r²SCAN+rVV10 run on β-Si3N4 (0001) surface holding 6.0 F atoms and 6.0 NH species per nm², Zr atom (bonded to 4 Cl, and to F of the surface) of intact adsorbed ZrCl4, surface concentration Γ = 0.67 nm⁻² finished: shortest Zr–Cl bond = 2.32 Å, longest Zr–Cl bond = 2.37 Å, Zr–F(surf) bond length = 2.42 Å, vertical distance above the highest heavy atom of the adsorbate-free surface = 2.4 Å